First-principles data

Crystal  Symmetry  Case  Theory  Magnetic moment [μB/atom]
Cs2AuMnBr6  I4/mmm  (100) surface, 15.4 Å film  r2SCAN+rVV10  0.40